formula & space group & functional & remark & result \\
\hline
W$_{2}$Mo$_{2}$Ir$_{3}$Pt & Cmm2, #35 & DFT-r2SCAN & - & resistivity ρ at 300 K 12.2 μΩ·cm \\
Hf$_{3}$Ru$_{2}$Au & P4/mmm, #123 & MACE-MPA-0 (machine-learned potential) & - & formation energy per atom -0.66 eV atom⁻¹ \\
gallium tantalate & F$\bar{4}$3m, #216 & DFT-HSE06 & doubtful & harmonic mean of the directional hole effective masses 3.426 m_e \\
VRh & Pm$\bar{3}$m, #221 & DFT-HSE06 & - & N(E) within ~0.2 eV of E$_{F}$ 0.529 states/eV per atom; near-E$_{F}$ spin polarization 83.40 %; maximum local spin moment 1.809 μB \\